formula & space group & system & theory & volume [Å³/atom] \\
\hline
Rb$_{2}$AuI & No. 160 & - & PET-OMat-S (machine-learned potential) & 49 \\
La$_{2}$NiZn & No. 38 & +1.5% biaxial strain parallel to (001) & DFT (PBEsol) & 24 \\
CaAs$_{2}$S$_{4}$ & No. 166 & - & SevenNet-l3i5+D3(BJ) (machine-learned potential) & 21 \\
SrHfPd$_{2}$Al & No. 119 & - & DFT-LDA & 21 \\